HSE06 gives the neutral point defect V_N (next to 1 Al) in In4Al2N5As [Cm] (36-atom cell, chemical potentials of the pure elements) (remark: doubtful: it includes the strain energy of another functional's geometry) a formation energy of 2.41 eV.